r²SCAN+rVV10 predicts that the thallium yttrium tin bromide TlYSn2Br8 in P2/m, No. 10 has a field gradient Vzz (Tl) of -5.70 ×10²¹ V/m², a field gradient's asymmetry (Tl) of 0.26, a field gradient Vzz (Y) of -1.13 ×10²¹ V/m², a field gradient's asymmetry (Y) of 0.09, a field gradient Vzz (Sn) of -3.99 ×10²¹ V/m² and a field gradient's asymmetry (Sn) of 0.40.
r²SCAN+rVV10 predicts that GeSiS3 in P2_1/c, No. 14 has a mean Bader charge (Ge) of 0.93 e, a mean Bader charge (Si) of 2.68 e and a mean Bader charge (S) of -1.20 e.
r²SCAN predicts that the manganese palladium antimonide MnPd6Sb2 in C2/m, No. 12 has an elastic constant (C11) of 182 GPa, an elastic constant (C12) of 120 GPa, an elastic constant (C13) of 117 GPa, an elastic constant (C22) of 164 GPa, an elastic constant (C23) of 114 GPa and an elastic constant (C33) of 211 GPa.
r²SCAN predicts that Bi2MgMnS4Br2 in C2/m, No. 12 has an electrons per atom (filled shells, Bi 6s) of 1.9, a band centre from the valence band top (filled shells, Bi 6s) of -10.52 eV, an electrons per atom (filled shells, Bi 6p) of 2.2, an electrons per atom (filled shells, Mn 3d) of 5.3, a band centre from the valence band top (filled shells, Mn 3d) of -2.74 eV and an electrons per atom (filled shells, S 3p) of 4.8.
r²SCAN+rVV10 gives the rubidium potassium magnesium bromide RbK2MgBr5 in Immm, No. 71 an energy above hull of 26 meV/atom, a cohesive energy of 3.20 eV/atom and a density of 3.24 g/cm³.
r²SCAN predicts that HfZrTiNi4As4 in Pm, No. 6 has a field gradient Vzz (Hf) of -9.75 ×10²¹ V/m², a field gradient's asymmetry (Hf) of 0.01, a quadrupole coupling size (Hf) of 795 MHz, a highest NQR line (Hf) of 170 MHz, a field gradient Vzz (Zr) of -5.99 ×10²¹ V/m² and a field gradient's asymmetry (Zr) of 0.98.
r²SCAN gives the Ti-Nb-In compound TiNbIn2 in P4/mmm, No. 123 an interband ε2 (0.5 eV) of 63, an interband ε2 (0.75 eV) of 44, an interband ε2 (1 eV) of 29, an interband ε2 (1.25 eV) of 22, an interband ε2 (1.5 eV) of 21 and an interband ε2 (2 eV) of 17.
r²SCAN predicts that 6H-BaTcO3 in P63/mmc has a gap slope with pressure of -27.1 meV/GPa, a theoretical gap slope with log volume of 3.81 eV, a theoretical least direct gap slope with log volume of 2.41 eV, a log moment slope with log volume of 1.08 and a hydrostatic bulk modulus of 141 GPa.